compound; symmetry; system; functional; formation energy [eV]
rhombohedral Au6 Ba2 Pd1 Si1; R-3m; neutral Ba_i, vs. pure elements, 30 atoms/cell; r²SCAN+D3(BJ)-ATM; 0.16